r2SCAN+D3(BJ)-ATM gives InGaAl2O6 (C2/c) a formation energy of -2.56 eV per atom.
vdW-DF-C09 predicts that alpha-As₂Te₃ (C2/m) (remark: doubtful: it includes the strain energy of another functional's geometry) has a formation energy of 0.00 eV per atom. Experimentally, it has a formation enthalpy of -9 kcal/mol (298 K).
BEEF-vdW predicts that PtNi2Cu3 (Cm) (remark: doubtful: it includes the strain energy of another functional's geometry) has a formation energy of 0.01 eV per atom.
MS2 gives AcHO2 (P21) (remark: doubtful: it includes the strain energy of another functional's geometry) a formation energy of -2.64 eV per atom.
GGA-PBEsol gives Ac4Cu2Ag2O4SeS3 (Fmm2) a formation energy of -2.04 eV per atom.
SevenNet-0 (machine-learned potential) gives Zr5NbFe3Zn3 (Cmm2) a formation energy of -0.22 eV per atom.
GGA-PBEsol predicts that AuRh₂Y₂ (P4/mbm) has a formation energy of -0.76 eV per atom.
PET-MAD-S 1.6 (machine-learned potential) gives AlZn₂AgSc₄ (R3̄m) a formation energy of -0.42 eV per atom.
HSE gives La₂Sr (I4/mmm) (remark: doubtful: it includes the strain energy of another functional's geometry) a formation energy of 0.07 eV per atom.
r²SCAN gives In₅Ag₄ (C2/m) a formation energy of 0.01 eV per atom.
r²SCAN gives CoRuY₂ (Fm3̄m) a formation energy of -0.16 eV per atom.
optB86b-vdW predicts that K4Mg4As2BiSb (I4mm) (remark: doubtful: it includes the strain energy of another functional's geometry) has a formation energy of -0.63 eV per atom.
DFT-LDA gives Mg6ZnO7 (I4/mmm) (remark: doubtful: it includes the strain energy of another functional's geometry) a formation energy of -2.96 eV per atom.
r²SCAN predicts that Mg₂CaP₂O₈ (P3̄) has a formation energy of -2.92 eV per atom.
DFT-LDA predicts that CdMgS₂ (Cm) (remark: doubtful: it includes the strain energy of another functional's geometry) has a formation energy of -1.09 eV per atom.
GGA-PBEsol gives Al₂Ga₈N₄As₅P (Pm) a formation energy of -0.19 eV per atom.
r²SCAN predicts that RhCo₅Mo₂ (Amm2) (remark: doubtful: it includes the strain energy of another functional's geometry) has a formation energy of 0.06 eV per atom.
PET-OMAD-S (machine-learned potential) predicts that In₂PSb (P2₁/m) has a formation energy of 0.07 eV per atom.
r²SCAN gives GaIrBaO₆ (P312) a formation energy of -1.59 eV per atom.
PET-MAD-S 1.6 (machine-learned potential) gives Ti₂Hf₂P₅ (C2/m) a formation energy of -1.16 eV per atom.
r²SCAN gives PbSnCd₂PAs₃ (P1) a formation energy of -0.12 eV per atom.
HSE gives Ni₂Pt₄Co₃ (C2/m) (remark: doubtful: it includes the strain energy of another functional's geometry) a formation energy of -0.37 eV per atom.
HSE gives Rh₂BaSb (R3̄m) (remark: doubtful: it includes the strain energy of another functional's geometry) a formation energy of -0.76 eV per atom.
vdW-DF2 gives GaAlPSb (Pm) a formation energy of -0.37 eV per atom.